Computed values

compound & space group & theory & result \\
\hline
Ca5Bi2O2 & P4/mmm & GGA-PBEsol & optical transition energy (median) 3.484 eV \\
Ru3Rh2Co7 & P3m1 & PET-OMat-S (machine-learned potential) & VRH shear modulus G 112.6 GPa; polycrystalline Young's modulus (Hill) 281.9 GPa; elastic constant C11 357.1 GPa; elastic constant C12 116.9 GPa; elastic constant C13 98.89 GPa; elastic constant C33 361.6 GPa \\